Crystal & Symmetry & Case & Theory & Remark & E_form [eV] \\
\hline
LiAg2BiCl6 & R3, no. 146 & neutral V_Ag defect (site 2 of 2), 30-atom cell, μi = μi(pure element) & DFT (PBEsol) & doubtful & 0.6 \\
Sr2ScSbO6 & C2/m, no. 12 & neutral V_O defect (4-fold site), 30-atom cell, μi = μi(pure element) & DFT (PBEsol) & - & 4.1 \\
Li4ZnN2 & R-3m, no. 166 & neutral O_i defect, 28-atom cell, μi = μi(pure element) & PBEsol+D3(BJ) & doubtful: it includes the strain energy of another functional's geometry & -1.2 \\
Ca2LaN2 & R-3m & neutral Ca vacancy, 35-atom cell, from the pure elements & HSE06+D3(BJ) & doubtful: it includes the strain energy of another functional's geometry & 3.4 \\
In6GaAs2Sb5 & Cm, no. 8 & neutral V_As defect (next to 3 Ga and 1 In), 42-atom cell, μi = μi(pure element) & DFT-LDA & doubtful: it includes the strain energy of another functional's geometry & 2.1 \\
La2Zn5Al3 & P-4m2, no. 115 & neutral V_Al defect (5-fold site), 30-atom cell, μi = μi(pure element) & PET-MAD-S 1.6 (machine-learned potential) & - & 1.0 \\
Pb2CdSe3 & P-3m1, no. 164 & neutral Cd_i defect, 24-atom cell, μi = μi(pure element) & DFT-LDA & doubtful: it includes the strain energy of another functional's geometry & 1.4 \\
Ca2Pt4Zn3Ga & P-4m2 & neutral Ga-on-Pt antisite (site 1 of 3), 30-atom cell, from the pure elements & PET-OMAD-S (machine-learned potential) & - & 0.9 \\
VAl2Cl8 & C2/c, no. 15 & neutral v_Al defect, 44-atom cell, μi = μi(pure element) & HSE06+D3(BJ) & doubtful: it includes the strain energy of another functional's geometry & 5.1 \\
Ga8Se3S5 & P1, no. 1 & neutral V_Ga defect (site 1 of 8), 32-atom cell, μi = μi(pure element) & rVV10 & - & 3.0 \\
Ga4Al3As6Sb & Cm, no. 8 & neutral As_Al defect (site 1 of 3), 56-atom cell, μi = μi(pure element) & hybrid DFT (HSE06) & doubtful: it includes the strain energy of another functional's geometry & 2.5 \\
VRuCoPt & Pmmm, no. 47 & neutral Ru_V defect, 32-atom cell, μi = μi(pure element) & MACE-MPA-0 (machine-learned potential) & - & 1.9 \\
ScGeSb3Te7 & P3m1, no. 156 & neutral V_Te defect (site 7 of 7), 36-atom cell, μi = μi(pure element) & r2SCAN+rVV10 & - & 1.7 \\
Na2B2Se7 & P-1, no. 2 & neutral V_B defect, 44-atom cell, μi = μi(pure element) & r2SCAN+rVV10 & doubtful: it includes the strain energy of another functional's geometry & 2.2 \\
CsNiC2N2Br & I4/mmm, no. 139 & neutral V_N defect, 28-atom cell, μi = μi(pure element) & BEEF-vdW & - & 4.7 \\
MnFePd2Ni4 & Pmm2, no. 25 & neutral Fe_Ni defect (site 4 of 4), 32-atom cell, μi = μi(pure element) & DFT (PBEsol) & - & 0.4 \\
CaIr2Sn2 & P4/nmm, no. 129 & neutral V_Ir defect (4-fold site), 30-atom cell, μi = μi(pure element) & DFT (r2SCAN) & - & 0.6 \\
AgIn5S4Se4 & P-42m, no. 111 & neutral S_Se defect, 28-atom cell, μi = μi(pure element) & r2SCAN+D3(BJ)-ATM & - & -0.2 \\
ScPd2Ni & P4/mmm & neutral Pd vacancy, 32-atom cell, from the pure elements & DFT (r2SCAN) & doubtful & 2.0 \\
Sr2MgAg3Al4 & P-4m2, no. 115 & neutral Ag_i defect, 30-atom cell, μi = μi(pure element) & DFT (PBEsol) & - & 0.9 \\
Mg2Cd2SeTe3 & C2, no. 5 & neutral Mg_Cd defect (next to 4 Te), 32-atom cell, μi = μi(pure element) & PET-OMat-S (machine-learned potential) & - & -0.8 \\
Ga3Al5P6As2 & Pm, no. 6 & neutral V_P defect (site 1 of 6), 32-atom cell, μi = μi(pure element) & PET-OMat-S+D3(BJ) (machine-learned potential) & - & 3.7 \\
Sc3InGaN5 & R3m, no. 160 & neutral V_N defect (site 4 of 5), 40-atom cell, μi = μi(pure element) & WC & doubtful: it includes the strain energy of another functional's geometry & 2.9 \\
La2Ir3AgGa4 & P-4m2, no. 115 & neutral V_Ga defect (site 2 of 3), 30-atom cell, μi = μi(pure element) & SOGGA & doubtful: it includes the strain energy of another functional's geometry & 2.6 \\